| Crystal | System | Functional | Remark | Rigid-host harmonic ω_max of the guest [cm^-1] | Harmonic vibrational frequency of the guest's 2nd highest mode with the glass atoms frozen [cm^-1] | 3rd largest harmonic wavenumber of the guest species with the host immobilized [cm^-1] | ω_harm of the guest (4th highest mode, fixed host) [cm^-1] | ω_harm of the guest (5th highest mode, fixed host) [cm^-1] | ω_harm of the guest (6th highest mode, fixed host) [cm^-1] |
|---|---|---|---|---|---|---|---|---|---|
| a-C:H with a hydrogen content of 36 at.% (simulation cell C₉₆H₅₄) | one NO molecule, at one cell's lowest site, centred 2.57 Å from the nearest atom of the undisturbed glass, closest contact O to H 2.45 Å, at rest | r²SCAN+rVV10 | the glass is a bond-switching model; the search can miss sites where the gas takes an electron or reacts | 1840 | 190 | 90 | 90 | 70 | 60 |